Calculated properties

bare copper(111), reaction Ru(EtCp)2 → Ru(EtCp)* + EtCp* (Ru(EtCp)2 = bis(ethylcyclopentadienyl)ruthenium) at a full inhibitor layer of aniline (bound by aniline → C6H6N* + ½ H2; 5.4 per nm²), 1.48 nm² slab cell, gas phase at 10 Pa | transition-state theory on optB88-vdW//r²SCAN+rVV10 (remark: not checked against measurements; a surface atom is drawn up, over an unknown barrier; from a constrained structure, not a true saddle; the final products' energy is unknown; with estimated vibrations) | log10 of the net rate per site in s⁻¹, ignoring competing reactions (150 °C): -32.7 | log10 of the net rate per site in s⁻¹, ignoring competing reactions (250 °C): -26.5 | log10 of the net rate per site in s⁻¹, ignoring competing reactions (350 °C): -22.3
gaseous Pt(PF3)4⁻, doublet, anion of: tetrakis(trifluorophosphine)platinum | ωB97X-D3(BJ) | Hirshfeld charge on the Pt atom: -0.03 e | least positive Hirshfeld charge on one trifluorophosphine ligand: -0.57 e | most positive Hirshfeld charge on one trifluorophosphine ligand: -0.13 e | Hirshfeld spin population on the Pt atom: 0.06 | lowest Hirshfeld spin population on one trifluorophosphine ligand: 0.02 | highest Hirshfeld spin population on one trifluorophosphine ligand: 0.86
hydroxylated monoclinic HfO₂(1̄11) slab carrying 2.3 bridging and 2.3 terminal OH groups per square nanometer, band of the bend of OH bonded to two Hf (the 2nd highest in wavenumber of 5 such; one mode per cell) at the reacting site after the step O-H* + HfBr4 → O-HfBr3* + HBr, 1.3 nm² per periodic cell | r²SCAN+rVV10 (remark: not checked against measurements; the product may have lower forms) | infrared intensity (per cell, field normal to the surface): 16 km/mol
cubic elemental rhodium (Fm3̄m), free-standing (110) nanofilm (thickness 0.67 nm), 5 atomic layers thick, top surface covered by an ordered hydrogen overlayer at 9.8 atoms nm⁻², T = 300 K, current ∥ [001] | r2SCAN (remark: not checked against measurements; magnetic here, unlike the bulk, perhaps spuriously; functionals differ widely on its moments) | ballistic conductance per width (Fermi level shifted by -0.2 eV): 9.23 G₀/nm | ballistic conductance per width (Fermi level shifted by -0.1 eV): 9.84 G₀/nm | ballistic conductance per width (Fermi level shifted by +0.1 eV): 9.49 G₀/nm | ballistic conductance per width (Fermi level shifted by +0.2 eV): 9.89 G₀/nm